Formula & Symmetry & System & Method & Remark & Result \\
\hline
Cr1 Ga1 Se3 & No. 36 & at 600 K & r²SCAN+rVV10 & - & median speed (heat carriers along the best direction) 1.8 km/s; median lifetime (heat carriers along the best direction) 13 ps \\
B4 Ir4 Y1 & No. 86 & mobile holes (h⁺) & r²SCAN + spin-orbit coupling & The undoped crystal's own electrons and holes change the coefficient by 10 μV/K or more up to 10²¹ per cm³ at 300 K, up to 10²¹ at 600 K and up to 10²¹ at 900 K, and the second set's often at heavier doping and lower temperature too. Those values hang on the overlap, and on giving electrons and holes the same relaxation time. r2SCAN can close a real gap. HSE06 gives these bands no gap & Seebeck coefficient at 600 K (doping 1e+18 per cm³) 10 μV/K; Seebeck coefficient at 600 K (doping 1e+19 per cm³) 10 μV/K; Seebeck coefficient at 600 K (doping 1e+20 per cm³) 10 μV/K; Seebeck coefficient at 600 K (doping 1e+21 per cm³) 7 μV/K \\
hexagonal Ce2O3 & - & - & r²SCAN+U & - & rms displacement along one axis at 298 K (Ce) 0.076 Å; rms displacement along one axis at 298 K (O) 0.099 Å \\
Er1 Mo1 O6 Sr2 & No. 14 & - & r²SCAN+U & - & rms displacement along one axis at 0 K (Sr) 0.042 Å; rms displacement along one axis at 0 K (Er) 0.029 Å; rms displacement along one axis at 0 K (Mo) 0.030 Å; rms displacement along one axis at 0 K (O) 0.060 Å \\
F1 Ho1 Mo1 O4 & No. 14 & - & DFT (r2SCAN) & 4f levels left out & theoretical band gap 4.2 eV \\
Bi2 Ca3 Te6 & No. 166 & at 300 K & r²SCAN+rVV10 & - & lattice thermal conductivity 2.0 W/(m K); isotopically pure lattice thermal conductivity 2.0 W/(m K); lattice thermal conductivity in 100 nm grains 1.5 W/(m K); lattice thermal diffusivity 1.6 mm²/s; isochoric heat capacity 1.21 MJ/(m³ K); heat capacity weighted anharmonic linewidth percent of frequency 1.5 \\
GdLu7O12 & I212121 & at 600 K & DFT (r2SCAN) & - & cubic forces at classical thermal displacements percent of harmonic 21; four phonon percent of heat carrying phonons scattering 5; tunnelling percent of conductivity 16 \\
Ba3LaRhO6 & R-3c & - & DFT (r2SCAN) & - & static permittivity 17 \\
Mg4Se3S & Pm-3m & - & DFT (r2SCAN) & - & strongest infrared line 197 cm-1; strongest infrared line's intensity 1564 km/mol; total infrared intensity 3942 km/mol; highest polar longitudinal frequency 338 cm-1 \\
Al2 As2 Ga2 O9 & No. 55 & mobile holes (h⁺) & r²SCAN + spin-orbit coupling & - & Seebeck coefficient at 600 K (doping 1e+18 per cm³) 823 μV/K; Seebeck coefficient at 600 K (doping 1e+19 per cm³) 625 μV/K; Seebeck coefficient at 600 K (doping 1e+20 per cm³) 426 μV/K; Seebeck coefficient at 600 K (doping 1e+21 per cm³) 227 μV/K \\
Ca1 Se5 Sn4 & No. 71 & n-type conduction & r²SCAN + spin-orbit coupling & The undoped crystal's own electrons and holes change the coefficient by 10 μV/K or more up to 10¹⁸ per cm³ at 300 K, up to 10¹⁹ at 600 K and up to 10²⁰ at 900 K, and the second set's often at heavier doping and lower temperature too. Those values, of which some even have their sign reversed, hang on the gap, and on giving electrons and holes the same relaxation time. r2SCAN usually makes a gap too narrow. HSE06 gives these bands a gap of 0.23 eV & Seebeck coefficient at 900 K (doping 1e+18 per cm³) 36 μV/K; Seebeck coefficient at 900 K (doping 1e+19 per cm³) -36 μV/K; Seebeck coefficient at 900 K (doping 1e+20 per cm³) -191 μV/K; Seebeck coefficient at 900 K (doping 1e+21 per cm³) -92 μV/K \\
NaCuC2 & P4/mmm & - & DFT (r2SCAN) & - & rms displacement at 298 K (Na, c) 0.212 Å; rms displacement at 298 K (Na, perpendicular to c) 0.137 Å; rms displacement at 298 K (Cu, c) 0.091 Å; rms displacement at 298 K (Cu, perpendicular to c) 0.167 Å; rms displacement at 298 K (C, c) 0.094 Å; rms displacement at 298 K (C, perpendicular to c) 0.140 Å \\